DFT results

At the HSE level, MnIr8 [I4/mmm, No. 139] shows a density of states N(E) averaged over approximately EF ± 0.2 eV of 0.546 states/eV per atom, a spin polarisation in the vicinity of the Fermi level of -4.49 % and a maximum spin magnetic moment on a single atom of 3.958 Bohr magnetons.
According to r²SCAN, Ti3In [Pmmn, No. 59] has a density of states N(E) averaged over approximately EF ± 0.2 eV of 0.818 states/eV per atom and an energy relative to the Pm-3m phase of -17.86 meV per atom.
According to WC, BeZnSe2 [R-3m, No. 166] has a density of states N(E) averaged over approximately EF ± 0.2 eV of 0.231 states/eV per atom and a ⟨vF⟩ of 4.317 10⁵ m/s.
At the r²SCAN level, WPd3 [I4/mmm, No. 139] (at 2.5 GPa) shows a density of states N(E) averaged over approximately EF ± 0.2 eV of 0.609 states/eV per atom and a ⟨vF⟩ of 4.219 10⁵ m/s.